We ran LAK on Hf₂Ti₃N₅ (space group I4/mmm) and found that its density of states within about 0.4 eV of the Fermi level is 0.389 states/eV per atom.
We ran SCAN on NbW₃S₄Se₄ (space group P3m1) and found that its density of states within about 0.4 eV of the Fermi level is 0.197 states/eV per atom.
When Sb at the Si position (Sb(Si)) (next to 4 Si) in Si₃C (space group P4̄m2) (Sb doping level: 16.7%) is calculated with PBE, the density of states within about 0.4 eV of the Fermi level is 0.236 states/eV per atom.
We ran LDA on FeRuZnGe (space group I4/mmm) and found that its density of states within about 0.4 eV of the Fermi level is 0.901 states/eV per atom, its spin polarisation near the Fermi level is -58.27 % and its largest spin moment on one atom is 1.615 μB.
When B at the C position (B(C)) in Hf₂CSn MAX phase (space group P6₃/mmc) (1 of 8 replaced) is calculated with PBEsol, the density of states within about 0.4 eV of the Fermi level is 0.343 states/eV per atom.
We ran r2SCAN on a neutral Na antisite on the Zn site (Na(Zn)) in Na₂ZnTaO₄ (space group P6̄m2) (32-atom supercell) and found that its density of states within about 0.4 eV of the Fermi level is 0.096 states/eV per atom.
When a neutral Si vacancy (V(Si)) in thorium monosilicide (space group P6₃/mmc) (32-atom supercell) is calculated with r2SCAN, the density of states within about 0.4 eV of the Fermi level is 0.403 states/eV per atom.
When a neutral Zn self-interstitial (Znᵢ) in Hf₃ZnN (space group Cmcm) (30-atom supercell) is calculated with r2SCAN, the density of states within about 0.4 eV of the Fermi level is 0.496 states/eV per atom.
When TiSnS₂Te₂ (space group P3m1) is calculated with LDA (remark: doubtful), the density of states within about 0.4 eV of the Fermi level is 0.402 states/eV per atom.
When Sb at the Te position (Sb(Te)) (next to 3 Re) in ReMoS₂Te₂ (space group P3m1) (1 of 8 replaced) is calculated with rSCAN, the density of states within about 0.4 eV of the Fermi level is 0.298 states/eV per atom.
We ran PBE on a neutral Si vacancy (V(Si)) in niobium disilicide (space group P3₂12) (27-atom supercell) and found that its density of states within about 0.4 eV of the Fermi level is 0.359 states/eV per atom.
When the neutral vacancy (V(Pt)) in face-centered cubic platinum (27-atom supercell) is calculated with PBEsol, the density of states within about 0.4 eV of the Fermi level is 1.514 states/eV per atom.
When a neutral O interstitial in Hf3P2 (space group Pnma) (40-atom cell) is calculated with r2SCAN, the density of states within about 0.4 eV of the Fermi level is 0.414 states/eV per atom.
When a neutral Ti antisite on the Si site (Ti(Si)) in TiSiGe (space group P2/c) (24-atom supercell) is calculated with PBEsol, the density of states within about 0.4 eV of the Fermi level is 0.480 states/eV per atom.
When fluorite-type CoSi2 (space group Fm-3m) is calculated with r2SCAN, the density of states within about 0.4 eV of the Fermi level is 0.302 states/eV per atom.
We ran PBEsol on SnGe₂ (space group P3m1) and found that its density of states within about 0.4 eV of the Fermi level is 0.088 states/eV per atom.
When CuAl3 (space group P4/mmm) is calculated with PBE, the density of states within about 0.4 eV of the Fermi level is 0.345 states/eV per atom.
We ran PBEsol on a neutral Co vacancy (V(Co)) in TaNbCo₄ (space group F4̄3m) (24-atom supercell) and found that its density of states within about 0.4 eV of the Fermi level is 1.472 states/eV per atom.
When CoIr₂Al₃ (space group P3̄m1) is calculated with SCAN (remark: doubtful), the density of states within about 0.4 eV of the Fermi level is 0.306 states/eV per atom.
We ran PBEsol on a neutral Sb antisite on the P site (Sb(P)) in Al₃InPAs₂Sb (space group Amm2) (32-atom supercell) and found that its density of states within about 0.4 eV of the Fermi level is 0.369 states/eV per atom.
When As at the S position (As(S)) (site 3 of 3) in TaMoS₃Se (space group P3m1) (1 of 12 replaced) is calculated with LDA, the density of states within about 0.4 eV of the Fermi level is 0.386 states/eV per atom.
When a neutral Cr vacancy (V(Cr)) in TiCrN₂ (space group P4/mmm) (32-atom supercell) is calculated with rSCAN, the density of states within about 0.4 eV of the Fermi level is 0.220 states/eV per atom, the spin polarisation near the Fermi level is -21.17 %, the net spin moment of the cell is 18.78 μB and the largest spin moment on one atom is 2.661 μB.
We ran r2SCAN on W₃MoSi₈ (space group Cmmm) and found that its density of states within about 0.4 eV of the Fermi level is 0.096 states/eV per atom.
We ran PBE on Au substituting for Pd in PdPb2 (space group I4/mcm) (1 in 8) and found that its density of states within about 0.4 eV of the Fermi level is 0.472 states/eV per atom.
We ran PBE on a neutral Ni antisite on the Mn site (Ni(Mn)) in MnFeNi (space group I4mm) (54-atom supercell) and found that its density of states within about 0.4 eV of the Fermi level is 1.147 states/eV per atom, its spin polarisation near the Fermi level is 3.03 % and its largest spin moment on one atom is 2.615 μB.
We ran PBE+rVV10L on a neutral S antisite on the Mo site (S(Mo)) (site 3 of 3) in Mo₃ReS₈ (space group Pmm2) (24-atom supercell) and found that its density of states within about 0.4 eV of the Fermi level is 0.404 states/eV per atom.
We ran rev-vdW-DF2 on a neutral Nb vacancy (V(Nb)) (site 1 of 3) in TaNb₃S₄Se₄ (space group P3m1) (36-atom supercell) (remark: doubtful) and found that its density of states within about 0.4 eV of the Fermi level is 0.602 states/eV per atom.
When As at the Se position (As(Se)) in NbWS₃Se (space group P3m1) (As doping level: 11.1%) is calculated with PBE+D3(BJ) (remark: doubtful), the density of states within about 0.4 eV of the Fermi level is 0.451 states/eV per atom.
When a neutral Te vacancy (V(Te)) (site 1 of 2) in mitrofanovite Pt₃Te₄ (28-atom supercell) is calculated with PBEsol, the density of states within about 0.4 eV of the Fermi level is 0.394 states/eV per atom.
When CoPt₂NiAl₄ (space group Amm2) (with +1.5% equibiaxial strain parallel to (001) in the ordered crystal's frame) is calculated with AM05, the density of states within about 0.4 eV of the Fermi level is 0.489 states/eV per atom.
When a neutral Al vacancy (V(Al)) in AgCoAl (space group I4mm) (27-atom supercell) is calculated with PBEsol, the density of states within about 0.4 eV of the Fermi level is 0.705 states/eV per atom, the spin polarisation near the Fermi level is -19.90 % and the largest spin moment on one atom is 1.111 μB.
When Ta2N (space group P-31m) is calculated with PBE, the density of states within about 0.4 eV of the Fermi level is 0.371 states/eV per atom.